First-principles data

At the r2SCAN level, La6InGe2 (P-62m, #189) shows a cell volume per atom of 31.0 Å³ per atom.